DFT results

Task: estimate the r2SCAN+rVV10 result for the reaction Si-N + HF → Si-F + H-N of one molecule with one Si-N bond in Si-rich a-SiN:H with 13 at.% H (Si52N56H16 model) (attack on Si with 3 N and 1 Si neighbours at one 1.75 Å bond chosen for a low-lying transition state, the departing N joined to 3 Si at 113° and 116° to the bond) (remark: barely checked against measurements; the glass is a bond-switching model; probably about 0.2 eV too low, to judge by coupled cluster on molecules; the attacked bond doesn't fully break).
Answer: saddle-point energy (isolated molecule + pristine glass taken as zero) -0.37 eV and energy barrier relative to the most stable pre-reaction complex at the bond 0.43 eV

Q: What does r2SCAN + harmonic transition-state theory give for a Si DB (Si_3 back-bonded) near SiO2/Si0.75Ge0.25(001), with Si0.75Ge0.25 strained to Si (0.8 Å into the Si0.75Ge0.25 from interface 2, total charge 0, reaction: Si-H → bare Si + H in a nearby bond) (remark: one path at one site in one model; only H's modes are counted; no tunnelling; the same calculation in HSE06 missed its lab check)?
A: The factor by which the forward reaction is faster with hydrogen than with deuterium at 125 °C is 2.0 and the factor by which the forward reaction is faster with hydrogen than with deuterium at 400 °C is 1.7.

Q: What does ωB97M-V//r2SCAN+rVV10 give for the reaction GeH4(g) + Cl* → H* + GeH3Cl(g) (exchange with a surface group; the two bonds swap partners) at a surface Si atom on Cl-covered Si(001)-2×1, with one Ge atom just under the site (periodic surface cell, 2.36 nm²) (remark: not checked against measurements)?
A: The ΔE_ads before reaction (negative if bound) is -0.14 eV, the reaction energy ΔE, separated reactants → separated products is 0.25 eV, the E_rxn with the gaseous product still adsorbed, relative to the separated reactants is 0.09 eV and the ΔE_des of the gaseous product is 0.16 eV.

Q: What does r2SCAN+rVV10 give for wurtzite GaN alloyed with Y at 8.33% of the cation sites ((0001) film, +3% biaxial strain, one Ga44Y4N48 SQS, single-domain)?
A: The frozen-ion piezoelectric constant e33 is -0.73 C m⁻², the e33 − e33^(0), with e33^(0) the clamped-ion term is 2.26 C m⁻² and the elastic stiffness coefficient C33, clamped-ion contribution is 386 GPa.

Task: estimate the RPBE//rev-vdW-DF2 result for the reaction MoH2Cp2(g) + 10 H2O2(g) → Mo(s) + 10 CO2(g) + 16 H2(g) (remark: this method missed its lab check, putting depositions too far uphill).
Answer: reaction energy (electronic) -27.85 eV, thermodynamic driving force as ΔG of reaction at 200 °C, each gas at 1 bar -39.07 eV, thermodynamic driving force as ΔG of reaction at 300 °C, each gas at 1 bar -40.82 eV and thermodynamic driving force as ΔG of reaction at 400 °C, each gas at 1 bar -42.60 eV

Task: estimate the LC-ωPBE-D3(BJ)/SMD//B3LYP-D4 result for water-induced silicon–oxygen bond rupture in a cluster model of P2O5–SiO2 glass, SiF3-OPO(OH)2, in aqueous media (associative mechanism, in pure water, 3 extra water molecules treated explicitly) (remark: this method missed its lab check).
Answer: complexation free energy at 25 °C (reactant complex minus separated reactants) -14.6 kJ mol⁻¹, G_rel of the 1st TS (forming Si–O bond, 25 °C, zero at separated reactants) -3.1 kJ mol⁻¹, free-energy difference at 25 °C (first intermediate, an adduct, minus separated reactants) -31.1 kJ mol⁻¹, relative free energy of the second transition structure (H transfer) at 25 °C, with the sum of the isolated reactants set to zero -25.0 kJ mol⁻¹, relative Gibbs energy of the adduct INT2 (25 °C, separated reactants as zero) -43.3 kJ mol⁻¹ and G(TS3, Si-O breaking) − ΣG(isolated reactants) at 25 °C -19.1 kJ mol⁻¹

Task: estimate the LC-ωPBE-D3(BJ)/SMD//B3LYP-D4 result for the aqueous cleavage of the Si-C bond of Si(OH)3-CH2NH2 (a cluster model of a low-k film, as made or after a plasma) by OH⁻ (3 further explicit waters, etchant at 1 mol/L, associative path) (remark: this method missed its lab check; the change with temperature is unreliable).
Answer: log10 of the pseudo-first-order Eyring rate constant per bond in s⁻¹ at 80 °C and 1 mol/L etchant -3.9

Q: What does LAK on r2SCAN geometries give for a Zn atom (bonded to 4 O at 1.92 to 2.00 Å) in amorphous In-Ga-Zn oxide (In:Ga:Zn = 1:1:2) (defect-free, quenched sample 5) (remark: such values missed their lab check; a learned potential made the glass)?
A: The zinc-67 quadrupolar coupling C_Q is 24.4 MHz.

Q: What does HSE06 give for Pd3Pb in Pm-3m, cubic (r2SCAN-relaxed structure)?
A: The mean Fermi velocity v_F is 6.25 ×10⁵ m/s.

Task: estimate the DD-PBE0 on HSE06 geometries result for a V(O)-H(i) pair in hafnon (hafnium silicate) (-2 charge state, S = 1/2, symmetry close to C1).
Answer: net spin magnetization summed over all H sites 0.12 electrons, net spin magnetization summed over all Hf sites 0.55 electrons, net spin magnetization summed over all O sites 0.23 electrons and net spin magnetization summed over all Si sites 0.10 electrons

Q: What does rev-vdW-DF2 give for the reaction Ru(acac)(CO)2* → Ru(acac)(CO)* + CO* on Ru(0001) (acac: acetylacetonate) (remark: this method puts whole depositions too far uphill)?
A: The ΔE_rxn (species adsorbed separately) is 0.14 eV.

Task: estimate the CCSD(T)//PBE0-D3(BJ) result for gaseous TiI4 (at 10 Pa with 100 Pa N2 as the bath gas) (remark: not checked against measurements).
Answer: log10 of the equilibrium monomer fraction at 100 °C, per formula unit 0.0, log10 of the equilibrium monomer fraction at 200 °C, per formula unit 0.0, log10 of the equilibrium monomer fraction at 300 °C, per formula unit 0.0 and log10 of the equilibrium monomer fraction at 400 °C, per formula unit 0.0

Q: What does PBEsol + Kubo-Greenwood give for amorphous-phase Rh65B35 (melt-quench model, fixed atomic positions) (remark: the same calculation in r2SCAN missed its lab check on glasses; not fully relaxed; a learned potential made the glass)?
A: The residual resistivity ρ_0 is 105 μΩ-cm.

Task: estimate the r2SCAN+rVV10 result for the reaction O-Mg(C5H5)* + H2O → O-Mg(OH)* + CpH (co-reactant's ligand exchange; following O-H* + MgCp2 → O-Mg(C5H5)* + CpH; the grafted Mg is bonded to one O and one OH of the surface) on OH-covered a-InGaZnO4 with 6.9 OH nm⁻² (periodic surface cell, 1.16 nm²) (remark: not checked against measurements; one patch of a glass that a learned potential made).
Answer: ΔE_ads before reaction (negative if bound) -1.11 eV, reaction energy ΔE, separated reactants → separated products 0.31 eV, energy change from the separated reactants to the separated products, at the energetically preferred site found -0.10 eV, E_rxn with the gaseous product still adsorbed, relative to the separated reactants -0.55 eV and ΔE_des of the gaseous product 0.86 eV

Task: estimate the PBE0-D3(BJ) result for gaseous GeEt3.
Answer: Ge-C bond length (central atom to ligand) 1.975 Å, IAO partial charge of the central Ge atom 0.65 e and atoms-in-molecules (AIM) charge of the central Ge atom 1.08 e

Task: estimate the optB88-vdW//rev-vdW-DF2 result for H2O adsorbed on Al/Ni-terminated NiAl(110) (remark: the same calculation in rev-vdW-DF2 missed its lab check on binding energies).
Answer: harmonic Gibbs free energy of adsorption at 10 Pa and 200 °C 0.53 eV, harmonic Gibbs free energy of adsorption at 10 Pa and 300 °C 0.74 eV and harmonic Gibbs free energy of adsorption at 10 Pa and 400 °C 0.95 eV

Q: What does r²SCAN give for an O atom (bonded to 2 In and 1 Zn; 2.95 Å from the defect) at an O vacancy holding one H (charge +1; as H on metal; the missing O was bonded to 1 In, 1 Ga and 2 Zn; nearest metals Ga at 1.7 Å, Zn at 2.1 Å, In at 2.5 Å, Zn at 2.8 Å and Zn at 3.5 Å) in amorphous In-Ga-Zn oxide (In:Ga:Zn = 4:2:3) (remark: not checked against measurements; a learned potential made the glass; without the cell's charged background, about 0.2 eV higher per unit of positive charge; with the core hole its sign may differ)?
A: The initial-state O 1s core-level binding energy shift relative to the O average in the defect-free film is -0.24 eV and the initial-state chemical shift of the O 1s XPS binding energy from the same atom's defect-free value is 0.11 eV.

Q: What does RPBE on r2SCAN geometries give for vacancy-mediated migration of Si in Cu (copper) in Fm-3m, cubic (on the Cu sublattice, in a pair with one Cu vacancy) (remark: the same calculation in r2SCAN missed its lab check on differences between solutes)?
A: The intrinsic diffusion activation energy (equilibrium vacancies) is 1.49 eV and the activation energy for diffusion with a frozen-in vacancy concentration is 0.53 eV.

Task: estimate the B2GP-PLYP-D3(BJ)//ωB97X-D3(BJ) result for vapor-phase Ti(OH) splitting into one titanium atom and OH (remark: not checked against measurements; a ground state's spin is unsure).
Answer: D_0 4.35 eV

Q: What does r2SCAN + spin-orbit coupling give for YPtAl in Pnma (r2SCAN structure, axes b < a < c)?
A: The mean Fermi velocity v_F is 4.50 ×10⁵ m/s.

Q: What does CCSD(T)//ωB97X-D3(BJ) give for gaseous SiClI (name: chloroiodosilylene) (remark: not checked against measurements)?
A: The electron affinity (vertical) is 1.22 eV, the AEA is 1.51 eV and the negative-ion vertical detachment energy is 1.65 eV.

Q: What does r2SCAN+rVV10 give for the ligand transfer F* + Si(CH3)3(NMe2) → NMe2* + SiF(CH3)3, which hands NMe2 to a top In atom (originally bonded to 3 O and 3 F) on fluorinated (111) facet of bixbyite In2O3 carrying 3.4 F per square nanometre (1.78 nm^2 surface supercell) (remark: this method missed its lab check on barriers; a higher saddle may lie on the way; includes a rearrangement after desorption; the barrier may be largely the molecule's release from another site)?
A: The effective barrier including desorption, defined as the largest rise from any state to a later state is 1.78 eV.

Q: What does HISS give for V_O near the a-Al2O3/a-SiO2 interface (distance to interface 2 = 2.1 Å, in a-Al2O3, Al coordination number 3) (remark: one site in one model; shallow levels aren't counted; includes a wider rearrangement of the stack; a lower structure may be missing)?
A: The lowest-formation-energy charge state with the Fermi level at the valence band edge of amorphous Al2O3 is 2 e and the defect charge state with the Fermi level at the conduction band edge of amorphous Al2O3 is -2 e.

Task: estimate the transition-state theory on r2SCAN+rVV10 result for the reaction HfCp(NMe2)3 → Hf(C5H5)(NMe2)2* + NMe2* (opening one of the surface's Si-O bonds; HfCp(NMe2)3 = (cyclopentadienyl)tris(dimethylamido)hafnium) on amorphous SiO2 with 4.1 Si-CH3 groups/nm² (1.45 nm² supercell, gas pressure 10 Pa) (remark: this method missed its lab check on sticking probabilities; an unconfirmed saddle; may include the release of crowding strain; one patch of a glass that a learned potential made; the product can fall back, so it assumes a further step that takes 1 s; the slab may have a lower form; with estimated vibrations).
Answer: log10 of the net rate per site in s⁻¹ at 150 °C, for this reaction in the absence of competing ones -12.6, log10 of the net rate per site in s⁻¹ at 250 °C, for this reaction in the absence of competing ones -13.3, log10 of the net rate per site in s⁻¹ at 350 °C, for this reaction in the absence of competing ones -13.7 and log10 of the net rate per site in s⁻¹ at 450 °C, for this reaction in the absence of competing ones -14.0